Computed values

crystal	symmetry	system	theory	remark	result
am-In2O3	-	In atom (bonded to 5 O; to 6 O without the defect; 2.47 Å from the defect) at an O vacancy holding one H (charge +1; as H on metal; the missing O was bonded to 4 In; nearest metals In at 2.3 Å, In at 2.4 Å, In at 2.5 Å, In at 2.6 Å and In at 3.5 Å)	LAK on r2SCAN geometries	such values missed their lab check, which had only other elements; a learned potential made the glass	C_Q(¹¹⁵In) 262 MHz
gallium zinc oxide (amorphous, 1 Ga per 5 Zn)	-	Zn atom (bonded to 3 O; to 4 O without the defect; 2.02 Å from the defect) at an O vacancy (charge 0; the missing O was bonded to 4 Zn; nearest metals Zn at 1.6 Å, Zn at 1.7 Å, Zn at 1.7 Å, Zn at 2.0 Å and Zn at 3.1 Å)	LAK on r2SCAN geometries	such values missed their lab check; a learned potential made the glass	⁶⁷Zn C_Q 38.1 MHz
4H-SiC	-	complex formed by a boron atom occupying a carbon lattice site and a vanadium atom occupying a silicon lattice site, 4H polytype, charge -1, spin 1/2, on the quasi-cubic site of C and the quasi-cubic site of Si, about Cs symmetry, nucleus: Si with 4 C at 1.86 to 1.90 Å, 3.0 Å from the atom with the most spin, mean of 2 alike	PBEsol on HSE06 geometries	a mean over unlike nuclei or directions; sensitive to the k-mesh; the isotropic part lacks core polarization	²⁹Si isotropic hf coupling (A_xx + A_yy + A_zz)/3 -36.2 MHz; b(²⁹Si) (A∥ = a + 2b) -0.83 MHz
(101)-oriented α-cristobalite SiO2 with a single-silanol surface concentration of 4.9 × 10¹⁴ cm⁻²	-	N atom (in C2H9N2Si; bonded to 2 H and Si; accepting an H bond from O, donating an H bond to O) of the adsorbed product of the step O-SiH(NMe2)2* + NH3 → O-SiH(NH2)(NMe2)* + HNMe2 (earlier: SiH(NMe2)3 binds at O-H and loses NMe2 as HNMe2), coverage 0.61 per nm²	r2SCAN on r2SCAN+rVV10 geometries	the product may have lower forms	N Bader charge (ground state) -1.63 e; N Bader charge (core-hole state, incl. hole charge) -1.38 e; number of electrons gained by the adsorbate on core-hole formation from Bader analysis, which overestimates the charge transfer 0.14
clean (110) facet of RuO2	-	ordered monolayer of the thiol C12H26S (R-SH → RS* + H*, R = dodecyl, H* on a surface anion)	BEEF-vdW on rev-vdW-DF2 geometries	not checked against measurements; r2SCAN+rVV10's magnetism here may be an artefact; a small difference, which magnifies errors; at one density or more, a packing that reacted further is lower, so the layer may not last; at one density or more, without spin, though the layer may be magnetic	incremental reaction energy per added molecule (3.40 → 5.10 nm⁻², negative if exothermic) -1.8 eV
amorphous phase of In-Ga-Zn-O with 1:1:2 cation stoichiometry	-	Ga atom (bonded to 4 O; 3.00 Å from the defect) at an O vacancy (charge 0; the missing O was bonded to 2 In, 1 Ga and 1 Zn; nearest metals Ga at 1.6 Å, In at 1.9 Å, Zn at 2.3 Å, In at 2.7 Å and Ga at 3.0 Å)	LAK on r2SCAN geometries	such values missed their lab check; a learned potential made the glass; includes a lasting rearrangement of the glass	⁷¹Ga quadrupolar coupling constant C_Q 9.8 MHz
substitutional Mg on the Ni site at the Σ3 (111)[1-10] symmetric tilt grain boundary of CsCl-type NiAl	-	one solute atom per 0.57 nm²	GGA-PBEsol	not checked against measurements	E_seg,min (from a substitutional site in bulk NiAl, negative if bound) -0.33 eV
HfZrO4	Pc	F on O's site next to Y on Zr's site, an ordered alloy, in its lowest form at each charge	HSE	not checked against measurements	formation energy relative to the unstrained crystal at -1.5% hydrostatic volume strain, defect charge 0 128 meV; formation energy relative to the unstrained crystal at +1.5% hydrostatic volume strain, defect charge 0 -124 meV; formation enthalpy change of the defect in charge state 0 with -2% equibiaxial strain in the (001) plane 214 meV; formation enthalpy change of the defect in charge state 0 with +2% equibiaxial strain in the (001) plane -193 meV; strain-induced shift in formation energy for charge state q = 0, uniaxial stress along [100], ε = -1% 33 meV; strain-induced shift in formation energy for charge state q = 0, uniaxial stress along [100], ε = +1% -31 meV
otherwise clean Si(001)-(2×1) with one subsurface Ge atom directly below the reaction site	-	reaction SiH3* → SiH2* + H* (decomposition of an adsorbed fragment; the group's H moves to a surface Si atom that is three or more bonds from its site) at the two atoms of one dimer (Si-SiH3 and Si-H), 2.36 nm² cell	transition-state theory on rev-vdW-DF2//r2SCAN+rVV10	r2SCAN+rVV10 missed its lab check on barriers; a bare dimer is flat rather than buckled in some state; a spin crossing wasn't calculated; a structure isn't fully relaxed	log10[k(400 °C)/s⁻¹] 5.3; log10[k(600 °C)/s⁻¹] 7.0; log10[k(800 °C)/s⁻¹] 8.0; log10[k(1000 °C)/s⁻¹] 8.8
molybdenum nitride (Mo2N)	I4_1/amd, #141	unsupported (001) film with a thickness of 1.19 nm, made, 18 atomic layers, 300 K, current along the more conductive in-plane <100> axis	PBEsol + non-self-consistent spin-orbit coupling on rescaled r2SCAN geometries	not checked against measurements	ballistic conductance per width G/W at -0.2 eV relative to the Fermi level 11.7 G₀/nm; ballistic conductance per width G/W at -0.1 eV relative to the Fermi level 11.3 G₀/nm; ballistic conductance per width G/W at +0.1 eV relative to the Fermi level 10.2 G₀/nm; ballistic conductance per width G/W at +0.2 eV relative to the Fermi level 10.6 G₀/nm
amorphous In-Ga-Zn oxide (In:Ga:Zn = 2:1:3)	-	H atom (neighbours Zn at 1.75 Å (which has 3 O), In at 1.88 Å (4 O); nearest O at 2.90 and 2.90 Å) at interstitial H (charge -1; as H on metal; nearest metals Zn at 1.7 Å, In at 1.9 Å, Zn at 2.9 Å, Zn at 3.4 Å and Ga at 3.5 Å)	r²SCAN	such values missed their lab check, which had only other elements; a learned potential made the glass; usually not the lowest form at this charge; includes a lasting rearrangement of the glass	electric quadrupole coupling constant C_Q of the ²H nucleus 0.060 MHz; asymmetry η_Q of the quadrupole coupling tensor 0.21
sublimation Ca2(C9H21N2O)2(hmds)2(s) → Ca2(C9H21N2O)2(hmds)2(g) (C9H21N2O has SMILES CCC([O-])(CN(C)C)CN(C)C)	-	molecular crystal, space group Pbca, 4 formula units per primitive cell, hypothetical packing copied from the Sr analogue	r2SCAN-D4//rev-vdW-DF2	the same calculation in rev-vdW-DF2 missed its lab check on differences between like compounds	electronic energy change on sublimation (no vibrational terms) 172.8 kJ/mol; sublimation enthalpy at 298 K from the static energy with a −2RT correction 167.8 kJ/mol; change in D4 dispersion energy on sublimation (static, gas minus crystal) 124.4 kJ/mol
amorphous phase of In-Ga-Zn-O with 3:1:1 cation stoichiometry	-	O atom (bonded to 1 In and 2 Ga; 2.55 Å from the defect) at an O vacancy with one H 3.6 Å away (charge -1; as H on metal; the missing O was bonded to 3 In; the metals nearest to the vacant site are Ga at 1.7 Å, In at 1.7 Å, In at 2.3 Å, In at 3.1 Å and In at 3.1 Å)	LAK on r2SCAN geometries	such values missed their lab check; a learned potential made the glass; it may ionize in a larger cell; metals trap two of the electrons, and in HSE06 such forms are almost never as stable as charge +1	¹⁷O quadrupole coupling C_Q (eQV_zz/h) 4.68 MHz
uncoated θ-TaN(0001) whose outermost layer is Ta	-	ordered monolayer of the phosphonic acid C6H7O3P (R-PO(OH)2 → RPO3H* + ½ H2, R = phenyl), 3.84 molecules per nm², 2 per cell	BEEF-vdW on rev-vdW-DF2 geometries	this kind of calculation missed its lab check; such changes were mostly too negative; not every molecule is bonded to the surface; a ring has leant over, and binds through its carbons; a proton has passed between the heads, so the equation gives their average form	Φ_coated − Φ_uncoated -0.17 eV
reaction Ru(chd)(CO)3* → Ru(CO)3* + chd* on Al-terminated RuAl(100) precovered with 22.3 Ru per nm²	-	1.61 nm² cell, chd: 1,3-cyclohexadiene	rev-vdW-DF2	this method missed its lab check on clean surfaces' barriers; the surface itself rearranges; the layer rearranges into a higher form than its reference, and a lower one may exist; an adsorbate's ring lies on the surface, and has nearly left its metal; it may split as it lands; the barrier may be too high, as the path starts above the reactants' lowest state; the program warned about an electronic state; the search may have missed a lower arrangement of the layer	activation barrier relative to the adsorbed reactant 0.51 eV
C	Fd-3m, #227	substitutional hafnium impurity (Hf_C), charge -1, spin 1/2, about D2d symmetry, nucleus: C with 4 C at 1.49 to 1.57 Å, 2.6 Å from the atom with the most spin, mean of 8 alike	HSE	-	A(¹³C) principal value (smallest in magnitude) 59.1 MHz; principal ¹³C hyperfine coupling constant of intermediate magnitude 59.3 MHz; largest-magnitude principal component of the carbon-13 HFC tensor 61.9 MHz; core polarisation term of the ¹³C isotropic HFCC 0.74 MHz